DFT results

rev-vdW-DF2 run on Al–F bond scission of AlF* to Al* + F* over Rh(100) (remark: this method missed its lab check) finished: activation energy from the adsorbed reactant = 2.05 eV, ETS relative to the gas-phase reactant = -1.56 eV
r2SCAN on r2SCAN+rVV10 geometries run on surface-hydroxylated anatase TiO₂(001) (4.7 OH_t/nm²), reacted NF3 (split into NO (with O from the slab, with no bond to the surface) and 3 × F (on Ti)), coverage 0.78 per nm² (remark: the real surface's full reconstruction is left out; other products may be lower) finished: E_vac(with adsorbate) − E_vac(without adsorbate) = -0.73 eV